triclinic NaHg₂GaCl₄ (space group P1, no. 1); r²SCAN+rVV10 shifted to the HSE06 gap; refractive index at 589 nm nearly normal to the ab plane: 1.96; refractive index at 589 nm for light polarized at 30° to b: 2.03; n(589 nm) at 3° from the a axis: 2.28
tetragonal Tl₆SBr₄ (space group P4/mnc, no. 128); r²SCAN+rVV10; shear elastic modulus: 11.4 GPa; Young's modulus E: 28.8 GPa; Poisson's ratio σ: 0.26; ρ_calc: 7.55 g/cc; bulk modulus −V(∂P/∂V): 19.9 GPa; universal anisotropy index (5G_V/GR + KV/KR − 6): 0.15
KNaMnO2 (space group Cccm); r²SCAN+U; B/G ratio: 2.01; compressional wave velocity: 5.47 km s⁻¹; shear wave velocity: 2.99 km s⁻¹; average sound speed v_avg: 3.34 km s⁻¹; θ_Debye: 399 K; κL,min: 1.0 W m-1 K-1
triclinic K₂SrF₆ (space group P-1, no. 2); r2SCAN; NN F–F separation: 1.60 Å; nearest-neighbour Sr–F distance: 2.40 Å; nearest-neighbour K–F distance: 2.61 Å
scheelite-type ScVO₄ (space group I4₁/a, no. 88); r2SCAN; valence-band hole effective mass within the ab plane: 1.9 m_0; hole effective mass along [001]: 41 m_0
rhombohedral Sc₃Ni₄ (space group R-3, no. 148); r2SCAN; bare plasma frequency ωpl: 2.79 eV; rms band velocity at the Fermi level: 3.11 ×10⁵ m/s; ρ0λ product: 20.7 ×10⁻¹⁶ Ω m²; minimum plasma energy ħω_p: 2.63 eV; largest principal plasma frequency: 2.87 eV; ρ0λ along the best axis: 20.0 ×10⁻¹⁶ Ω m²
monoclinic CaCoF₅ (space group C2/c, no. 15); r²SCAN+U; net magnetization: 0.00 μ_B/atom
monoclinic KNbS₆ (space group Cc, no. 9); HSE06; theoretical Eg^dir: 2.66 eV; bandgap calculated with spin–orbit coupling (SOC): 2.60 eV
orthorhombic BaSrPbO₄ (space group Cmcm, no. 63); r2SCAN; 5p orbital population per Ba atom (occupied states): 5.9; normalized first moment of the occupied Ba 5p projected density of states about the VBM: -10.50 eV; 6s orbital population per Pb atom (occupied states): 0.9; normalized first moment of the occupied Pb 6s projected density of states about the VBM: -6.72 eV; 6p orbital population per Pb atom (occupied states): 0.9; normalized first moment of the occupied Pb 6p projected density of states about the VBM: -3.05 eV
MoPd4Au (space group Pmmm); r2SCAN; C44: 96.4 GPa; C55: 44.4 GPa; C66: 101 GPa
CuMoO3F2 (space group P21/m); r²SCAN shifted to the HSE06 gap; refractive index at 589 nm nearly normal to the ab plane: 1.96; n(589 nm) at 4° from the a axis: 2.06; refractive index along the b axis at 589 nm: 2.08
UCrB4 (space group Pbam); r2SCAN; heat of formation: -0.57 eV per atom
cubic Ba₂TiNbO₆ (space group Fm-3m, no. 225); r²SCAN+U; nearest-neighbour Ti–O distance: 2.02 Å; nearest-neighbour Nb–O distance: 2.03 Å; nearest-neighbour Ba–O distance: 2.86 Å
tetragonal Sr₅Zn₄Al (space group P4/mmm, no. 123); r2SCAN; bare plasma frequency ωpl: 4.49 eV; rms band velocity at the Fermi level: 5.87 ×10⁵ m/s; ρ0λ product: 16.2 ×10⁻¹⁶ Ω m²; minimum plasma energy ħω_p: 4.23 eV; largest principal plasma frequency: 4.61 eV; ρ0λ along the best axis: 14.5 ×10⁻¹⁶ Ω m²
monoclinic TiP₄O₁₂ (space group C2/c, no. 15); r²SCAN shifted to the HSE06 gap; refractive index along the a axis at 589 nm: 1.69; refractive index along the b axis at 589 nm: 1.74; index of refraction along c at a wavelength of 589 nm: 1.82
hexagonal MnPtSi (space group P-6m2, no. 187); r2SCAN; ε2^inter(0.5 eV): 14; ε2^inter(0.75 eV): 19; ε2^inter(1 eV): 17; ε2^inter(1.25 eV): 12; ε2^inter(1.5 eV): 13; ε2^inter(2 eV): 18
monoclinic K₃Bi₂PuTe₆ (space group C2/m, no. 12); r²SCAN+rVV10; electron effective mass m*: 30.00 m_0
orthorhombic Sr₂CaAu (space group Pnma, no. 62); r2SCAN; density of states at the Fermi level with spin-orbit coupling: 0.88 per eV per atom
hexagonal LaCdTl (space group P6₃/mmc, no. 194); r2SCAN; 400–700 nm absorption cross section per volume of a sphere in water in the small-particle limit: 18 μm²/μm³; 700–1350 nm absorption cross section per volume of a sphere in water in the small-particle limit: 5.3 μm²/μm³
tetragonal ScRu₂Al (space group P4/mmm, no. 123); r2SCAN; compression modulus: 182 GPa
SmCoIn5 (space group P4/mmm); r2SCAN; reflectivity (450 nm): 63 %; reflectivity (550 nm): 64 %; reflectivity (633 nm): 59 %; reflectivity (650 nm): 58 %
hexagonal NdP₃O₉·3H₂O (space group P-6, no. 174); r2SCAN; 5d orbital population per Nd atom (occupied states): 1.1; normalized first moment of the occupied Nd 5d projected density of states about the VBM: -3.59 eV; 1s orbital population per H atom (occupied states): 0.3; normalized first moment of the occupied H 1s projected density of states about the VBM: -6.19 eV; 3p orbital population per P atom (occupied states): 1.1; normalized first moment of the occupied P 3p projected density of states about the VBM: -5.64 eV
orthorhombic Sr₁₀Si₁₀O (space group Immm, no. 71); r2SCAN; ε2^inter(0.5 eV): 16; ε2^inter(0.75 eV): 11; ε2^inter(1 eV): 7.3; ε2^inter(1.25 eV): 6.5; ε2^inter(1.5 eV): 8.1; ε2^inter(2 eV): 11
Pd9InGa2 (space group P4/mmm); r2SCAN; shear elastic modulus: 38.8 GPa; Young's modulus E: 108 GPa; Poisson's ratio σ: 0.39; ρ_calc: 11.1 g/cc; bulk modulus −V(∂P/∂V): 171 GPa; universal anisotropy index (5G_V/GR + KV/KR − 6): 3.2